Q: What does r2SCAN+D3 give for a (0 0 1)-oriented surface of ZrSb3 (zirconium antimonide) (P2_1/m)?
A: The surface energy is 0.3 J m⁻².

Q: What does r2SCAN give for the (1 0 -2) Sr2Si3O8 surface (P2_1/c) (remark: perhaps lowered by a distortion)?
A: The surface energy is 0.9 J m⁻².

Task: estimate the r2SCAN+rVV10 result for a (1 1 3)-oriented surface of MnTaN2 (manganese tantalum nitride) (Cmcm).
Answer: surface energy 2.3 J m⁻²

Task: estimate the r2SCAN result for a (0 0 1)-oriented surface of KCuHfS3 (potassium copper hafnium sulfide) (Cmcm).
Answer: surface energy 0.5 J m⁻²

Q: What does r2SCAN give for the (0 3 1) intermetallic MgPt3Sn5 surface (Imm2)?
A: The surface energy is 0.7 J m⁻².

Task: estimate the r2SCAN result for the (10-11) surface of Ba2GaNbO6 (P-3m1) (remark: may be polar).
Answer: surface energy 1.3 J m⁻²

Q: What does r2SCAN give for the (21-30) surface of YRh5 (P6/mmm)?
A: The surface energy is 2.0 J m⁻².

Task: estimate the r2SCAN result for the (10-12) Mg2Cu3Si-type Mn2Co3Ge surface.
Answer: surface energy 1.9 J m⁻²

Task: estimate the r2SCAN+rVV10 result for a (1 1 3)-oriented surface of KLa4InTe4 (potassium lanthanum indium telluride) (P2/m).
Answer: surface energy 0.6 J m⁻²

Q: What does r2SCAN give for a (1 0 0)-oriented surface of CeAg2O3 (cerium silver oxide) (C2/m)?
A: The surface energy is 0.5 J m⁻².

Q: What does r2SCAN give for the (0 3 1) intermetallic Nd2Ni2Sn surface (Immm) (spin polarisation off)?
A: The surface energy is 1.1 J m⁻².

Task: estimate the r2SCAN result for a (1 0 2)-oriented surface of ZnRuN2 (zinc ruthenium nitride) (I-42d).
Answer: surface energy 1.2 J m⁻²

Task: estimate the r2SCAN+rVV10 result for the (110) surface of CdBe3Se4 (I-42m).
Answer: surface energy 0.6 J m⁻²

Q: What does r2SCAN give for the (1 0 5) Ba3Bi2Zn2Sc2O5 surface (I4/mmm)?
A: The surface energy is 0.7 J m⁻².

Task: estimate the r2SCAN result for a (1 0 0)-oriented surface of HfNb2O6 (hafnium niobium oxide) (P4_2/mnm).
Answer: surface energy 0.9 J m⁻²

Task: estimate the r2SCAN result for the (1 1 -2) Sc2Hf3Pt3Cu2Sn5 surface (C2).
Answer: surface energy 1.6 J m⁻²

Task: estimate the r2SCAN+rVV10 result for the (0001) WMoSe2S2 surface (P-6m2).
Answer: surface energy 0.2 J m⁻²

Q: What does r2SCAN give for the (1 1 0) PbCu15ZnGa8Al7Te32 surface (P-4)?
A: The surface energy is 0.3 J m⁻².

Task: estimate the r2SCAN result for the (1 0 0) intermetallic CuBe surface (Pm-3m).
Answer: surface energy 2.1 J m⁻²

Task: estimate the r2SCAN+rVV10 result for a (0 1 2)-oriented surface of Ta3Ir4Al2Sb3 (tantalum iridium aluminum antimonide) (Fmm2) (remark: may be polar).
Answer: surface energy 2.3 J m⁻²

Q: What does r2SCAN give for a (0001)-oriented surface of Ag13Ta12N11 (silver tantalum nitride) (P-6m2)?
A: The surface energy is 0.9 J m⁻².

Task: estimate the r2SCAN result for a (1 0 0)-oriented surface of TiTa3C4 (titanium tantalum carbide) (Pm-3m).
Answer: surface energy 1.7 J m⁻²

Task: estimate the r2SCAN result for a (0 0 1)-oriented surface of ZnTiV2O8 (zinc titanium vanadium oxide) (C2/m).
Answer: surface energy 0.8 J m⁻²

Task: estimate the r2SCAN+rVV10 result for a (0001)-oriented surface of PbPa2O6 (lead protactinium oxide) (P-31m) (remark: may be polar).
Answer: surface energy 1.1 J m⁻²

Q: What does r2SCAN give for the (1 0 1) AgCuZnGeSe4 surface (I-4)?
A: The surface energy is 0.4 J m⁻².

Task: estimate the r2SCAN result for the (0001) intermetallic Cu2Al surface (P6_122).
Answer: surface energy 1.3 J m⁻²

Q: What does r2SCAN+D4 give for a (1 0 0)-oriented surface of (C16H17ONSe)(C16H17O2N) (P1)?
A: The surface energy is 0.1 J m⁻².

Q: What does r2SCAN+rVV10 give for the (001) surface of MgGa2I8 (C2/m) (remark: perhaps lowered by a distortion)?
A: The surface energy is 0.2 J m⁻².

Q: What does r2SCAN give for the (1 0 0) SO3 surface (I-42d)?
A: The surface energy is 0.0 J m⁻².

Q: What does r2SCAN+rVV10 give for the (100) surface of Na5WSbSe8 (P-4)?
A: The surface energy is 0.3 J m⁻².

Task: estimate the r2SCAN result for the (1 0 3) intermetallic RuCuAl2 surface (P4/mmm).
Answer: surface energy 2.0 J m⁻²

Task: estimate the r2SCAN result for a (1 5 1)-oriented surface of CaPbGe (calcium lead germanide) (Cmcm) (remark: perhaps lowered by a distortion).
Answer: surface energy 0.4 J m⁻²